Computed values

compound  space group  system  method  calculated band gap [eV]
W3Ti2Ta3  Immm  +0.8% [001] uniaxial strain  BLYP  0.00
MnTaSe5  P21/m  magnetic ordering: ferromagnetic  PBEsol+SOC  0.00
Ca4Cs4AsPSb2  Aem2  -  B3LYP  2.66
Pd5Re3  Cmmm  -  vdW-DF2  0.00
AgPS  Pnma  at 0.5 GPa  DFT-HSE06  0.91
Al4PtCaGe2  R-3m  -  DFT-r2SCAN  0.00
LaLiTe2  R-3m  -  sX-LDA  1.03
SnAl2BaO6  P4/mmm  -  BEEF-vdW  0.00
Ba4SiGe3  Cm  +1.6% axial strain along [010] at fixed cross-section  DFT-HSE06  0.00
BiBa2Br  R-3m  (0001) in-plane biaxial strain of -3%  DFT-HSE06  1.27
ZnAl5Y4  Amm2  +1% axial strain along [100] at fixed cross-section  DFT-HSE06  0.00
TiCr5Tl2  P-4m2  -  DFT-HSE06  0.00